Calculated properties

α-cristobalite SiO2(101) with 4.9 F per nm², ligand transfer F* + TiBr4 → Br* + TiFBr3, which hands Br to a top Si atom (originally bonded to 3 O and 1 F), 1.63 nm² cell | r²SCAN+rVV10 (remark: this method missed its lab check on barriers) | intrinsic barrier from the adsorbed state 1.32 eV | E_TS − E_separated reactants 0.94 eV | reverse barrier height referenced to the adsorbed products 0.99 eV | max_(i<j) (E_j − E_i) along the reaction path, including desorption 1.32 eV